Pb2CdSnSe4 (space group R-3m), neutral Cu interstitial, 32-atom cell, from the pure elements by r²SCAN+SOC (remark: doubtful: it includes the strain energy of another functional's geometry) => formation energy 0.98 eV
La₅Ag₄ (space group C2/m) by PBEsol => volume 28.4 Å³/atom